First-principles data

r²SCAN run on amorphous oxide with a metal composition of In:Ga:Zn = 5:1:3, O atom (bonded to 1 In and 3 Zn; to 1 In and 2 Zn without the defect; 2.19 Å from the defect) at an O vacancy (charge +2; the missing O was bonded to 2 In and 2 Zn; nearest metals In at 2.1 Å, Zn at 2.4 Å, In at 2.6 Å, Zn at 2.8 Å and Zn at 2.8 Å) (remark: such values missed their lab check; a learned potential made the glass; includes a lasting rearrangement of the glass) finished: nuclear quadrupole coupling constant C_Q of ¹⁷O = -0.84 MHz, EFG asymmetry parameter η = 0.19
LAK on r2SCAN geometries run on amorphous In-Ga-Zn oxide (In:Ga:Zn = 4:1:1), O atom (bonded to 2 In and 1 Ga; 3.01 Å from the defect) at an O vacancy with one H 4.0 Å away (charge -1; as H on metal; the missing O was bonded to 4 In; the metals nearest to the vacant site are In at 1.7 Å, In at 1.9 Å, In at 2.0 Å, Zn at 3.7 Å and Ga at 3.8 Å) (remark: such values missed their lab check; a learned potential made the glass; metals trap two of the electrons, and in HSE06 such forms are almost never as stable as charge +1) finished: nuclear quadrupole coupling constant C_Q of ¹⁷O = 4.73 MHz
r²SCAN run on amorphous oxide with a metal composition of In:Ga:Zn = 3:2:1, O atom (bonded to 2 In, 1 Ga and 1 Zn; 3.07 Å from the defect) at an O vacancy (charge 0; the missing O was bonded to 1 In, 1 Ga and 1 Zn; nearest metals Zn at 2.1 Å, In at 2.3 Å, Ga at 2.5 Å, Ga at 2.6 Å and Zn at 3.2 Å) (remark: such values missed their lab check; a learned potential made the glass) finished: nuclear quadrupole coupling constant C_Q of ¹⁷O = -2.87 MHz, EFG asymmetry parameter η = 0.76
LAK on r2SCAN geometries run on amorphous In-Ga oxide (In:Ga = 2:1), O atom (bonded to 2 In and 1 Ga; 3.17 Å from the defect) at an O vacancy with one H 2.6 Å away (charge -1; as H on metal; the missing O was bonded to 2 In and 1 Ga; the metals nearest to the vacant site are In at 1.4 Å, In at 1.9 Å, Ga at 2.2 Å, In at 3.4 Å and In at 3.4 Å) (remark: such values missed their lab check; a learned potential made the glass; metals trap two of the electrons, and in HSE06 such forms are almost never as stable as charge +1) finished: nuclear quadrupole coupling constant C_Q of ¹⁷O = 4.18 MHz